Zr2GaC MAX phase (10-10) surface by r2SCAN → H adsorption energy (r2SCAN) -0.89 eV, N adsorption energy (r2SCAN) -1.82 eV, hydrogen adsorption energy minus nitrogen adsorption energy with the r2SCAN meta-GGA functional 0.93 eV
hexagonal LaCuIn (11-21) surface (space group P-62m) by r2SCAN → H adsorption energy (r2SCAN) -0.864 eV
tetragonal La2Ni2In (201) surface (space group P4/mbm) by r2SCAN → H adsorption energy (r2SCAN) -0.68 eV, S adsorption energy (r2SCAN) -2.66 eV, hydrogen adsorption energy minus sulfur adsorption energy with the r2SCAN meta-GGA functional 1.98 eV
tetragonal CuSbAs2 (112) surface (space group I-42d) by r2SCAN → H adsorption energy (r2SCAN) -0.546 eV
ZrMoAl (space group Amm2), (100) surface by r2SCAN → H adsorption energy (r2SCAN) -0.766 eV
rhombohedral CaNd3Pt8 (space group R3m) by r2SCAN → H adsorption energy (r2SCAN) -1.07 eV
hexagonal MnNiAs (11-21) surface (space group P-62m) by r2SCAN → H adsorption energy (r2SCAN) -0.61 eV, O adsorption energy (r2SCAN) -0.46 eV, hydrogen adsorption energy minus oxygen adsorption energy with the r2SCAN meta-GGA functional -0.16 eV
orthorhombic YZr3N4 (021) surface (space group Cmmm), slab: large by r2SCAN → H adsorption energy (r2SCAN) -0.35 eV, adsorption energy of OH calculated with the r²SCAN functional -1.744 eV, difference in adsorption energy (H minus OH) at the r2SCAN level 1.39 eV
BaPdTl3 (space group I4mm), (112) surface by r2SCAN → H adsorption energy (r2SCAN) -0.08 eV
monoclinic FeCo4Ga (310) surface (space group C2/m) by r2SCAN → H adsorption energy (r2SCAN) -0.63 eV, S adsorption energy (r2SCAN) -2.234 eV, hydrogen adsorption energy minus sulfur adsorption energy with the r2SCAN meta-GGA functional 1.60 eV
alpha-Zr5Si4 (110) surface by r2SCAN → H adsorption energy (r2SCAN) -1.24 eV
tetragonal Pd5BiSe (001) surface (space group P4/mmm) by r2SCAN → H adsorption energy (r2SCAN) -0.45 eV, adsorption energy of CO calculated with the r²SCAN functional -1.208 eV, difference in adsorption energy (H minus CO) at the r2SCAN level 0.75 eV
tetragonal Zr4NbC5 (110) surface (space group I4/mmm) by r2SCAN → H adsorption energy (r2SCAN) -0.54 eV
ZrFe3Ge2 (space group P6/mmm), (20-21) surface, slab: large by r2SCAN → H adsorption energy (r2SCAN) -0.78 eV, O adsorption energy (r2SCAN) -2.11 eV, hydrogen adsorption energy minus oxygen adsorption energy with the r2SCAN meta-GGA functional 1.33 eV
orthorhombic Pt5In (131) surface (space group Cmmm) by r2SCAN → H adsorption energy (r2SCAN) -0.59 eV, adsorption energy of CO calculated with the r²SCAN functional -1.923 eV, difference in adsorption energy (H minus CO) at the r2SCAN level 1.34 eV
Co2HfGa (space group Fm-3m), (110) surface by r2SCAN → H adsorption energy (r2SCAN) -0.95 eV, adsorption energy of CH3 calculated with the r²SCAN functional 0.18 eV, difference in adsorption energy (H minus CH3) at the r2SCAN level -1.13 eV
orthorhombic Cu8AlSi2 (123) surface (space group Immm) by r2SCAN → H adsorption energy (r2SCAN) -0.35 eV, adsorption energy of CH3 calculated with the r²SCAN functional 0.47 eV, difference in adsorption energy (H minus CH3) at the r2SCAN level -0.82 eV
orthorhombic YPdGa2 (010) surface (space group Cmcm) by r2SCAN → H adsorption energy (r2SCAN) -0.20 eV, S adsorption energy (r2SCAN) -2.23 eV, hydrogen adsorption energy minus sulfur adsorption energy with the r2SCAN meta-GGA functional 2.03 eV
monoclinic Sc2Ti3Si4 (100) surface (space group P21/c) by r2SCAN → H adsorption energy (r2SCAN) -0.72 eV
double perovskite Ba2CoMoO6 (111) surface by r2SCAN → H adsorption energy (r2SCAN) -0.50 eV, adsorption energy of OH calculated with the r²SCAN functional -0.799 eV, difference in adsorption energy (H minus OH) at the r2SCAN level 0.30 eV
monoclinic HfZr4O (space group C2/c) by r2SCAN → H adsorption energy (r2SCAN) -1.18 eV
Rb3Au3As2 (space group R-3m), (0001) surface by r2SCAN → H adsorption energy (r2SCAN) 1.00 eV, O adsorption energy (r2SCAN) 0.69 eV, hydrogen adsorption energy minus oxygen adsorption energy with the r2SCAN meta-GGA functional 0.30 eV
orthorhombic CaPtAl (101) surface (space group Pnma), slab: large by r2SCAN → H adsorption energy (r2SCAN) -0.438 eV, adsorption energy of CO calculated with the r²SCAN functional -1.21 eV, difference in adsorption energy (H minus CO) at the r2SCAN level 0.77 eV
epsilon-Cu3Sb (001) surface by r2SCAN → H adsorption energy (r2SCAN) -0.444 eV
Mo15Se19 (space group R-3c), (10-14) surface by r2SCAN → H adsorption energy (r2SCAN) 0.15 eV, S adsorption energy (r2SCAN) -0.03 eV, hydrogen adsorption energy minus sulfur adsorption energy with the r2SCAN meta-GGA functional 0.18 eV
rhombohedral GdPt5Sb (0001) surface (space group R-3) by r2SCAN → H adsorption energy (r2SCAN) -0.49 eV, O adsorption energy (r2SCAN) -0.44 eV, hydrogen adsorption energy minus oxygen adsorption energy with the r2SCAN meta-GGA functional -0.05 eV
hexagonal TaSi2 (11-21) surface by r2SCAN → H adsorption energy (r2SCAN) -0.33 eV, adsorption energy of OH calculated with the r²SCAN functional -1.685 eV, difference in adsorption energy (H minus OH) at the r2SCAN level 1.36 eV
tetragonal Fe5Ni4 (109) surface (space group I4/mmm), slab: large by r2SCAN → H adsorption energy (r2SCAN) -0.74 eV, adsorption energy of CO calculated with the r²SCAN functional -1.697 eV, difference in adsorption energy (H minus CO) at the r2SCAN level 0.96 eV
tetragonal Li3Ag2 (001) surface (space group P4/mmm) by r2SCAN → H adsorption energy (r2SCAN) -0.77 eV, S adsorption energy (r2SCAN) -3.53 eV, hydrogen adsorption energy minus sulfur adsorption energy with the r2SCAN meta-GGA functional 2.76 eV
orthorhombic Mn5Al (010) surface (space group Cmmm) by r2SCAN → H adsorption energy (r2SCAN) -0.46 eV, N adsorption energy (r2SCAN) -1.99 eV, hydrogen adsorption energy minus nitrogen adsorption energy with the r2SCAN meta-GGA functional 1.53 eV
rhombohedral Zr3NbC2N2 (01-18) surface (space group R-3m) by r2SCAN → H adsorption energy (r2SCAN) -0.19 eV
hexagonal TiAuAl (0001) surface (space group P63/mmc) by r2SCAN → H adsorption energy (r2SCAN) -0.05 eV, adsorption energy of CO calculated with the r²SCAN functional -2.07 eV, difference in adsorption energy (H minus CO) at the r2SCAN level 2.02 eV